DFT results

When monoclinic ThCu2Tl2Se4 [#12] is calculated with r²SCAN+rVV10, the distance to the next valence band is 0.22 eV.